Compound & Symmetry & Case & Method & Remark & Result \\
\hline
ordered In$_{0.5}$Al$_{0.5}$P & P$\bar{4}$m2 & point defect Pt$_{\mathrm{i}}$ & r2SCAN meta-GGA & - & Bader charge of the Pt atom (defect charge +2) -0.78 e; Bader charge of the Pt atom (defect charge +1) -0.82 e; Bader charge of the Pt atom (defect charge 0) -0.84 e \\
zinc-blende AlP & F-43m & Pt on Al's site & r2SCAN meta-GGA & this charge state isn't settled & Bader charge of the Pt atom (defect charge +1) -0.24 e; Bader charge of the Pt atom (defect charge 0) -0.28 e; Bader charge of the Pt atom (defect charge -1) -0.30 e \\